Calculated properties

Calculations on the removal of one surface atom as SiO(g) on C54-TiSi2(001), restructured from the clean surface, after adsorbing 3.8 O per nm² (1.57 nm² supercell) with rev-vdW-DF2//r2SCAN+rVV10 (remark: not checked against measurements; a rebuilt layer, which a real surface needn't reach; an upper bound) yield a removal energy at the easiest site found, with any ligands taken from the surface of 3.49 eV.
Calculations on a substitutional In impurity at the Ti site in anatase O2Ti (I4_1/amd, no. 141) with r2SCAN with HSE06 band edges (remark: a charge may not be stable; the host's gap is unsure; the carriers probably lie mostly on the host's atoms; this method missed its lab check) yield a triple donor level (3+/2+) above Ev of 0.66 eV, a triple donor level (3+/2+) below Ec of 2.97 eV, a double donor level (2+/+) above Ev of 0.75 eV, a double donor level (2+/+) below Ec of 2.89 eV, a donor level (+/0) above Ev of 0.79 eV and a donor level (+/0) below Ec of 2.85 eV.